Computed values

formula & symmetry & system & method & mean atomic volume [Å³/atom] \\
\hline
HI$_3$ & P2$_1$/m & at 4.5 GPa & r2SCAN+D3(BJ) & 28.6 \\
TiSTe & P2/m & - & DFT-LDA & 21.4 \\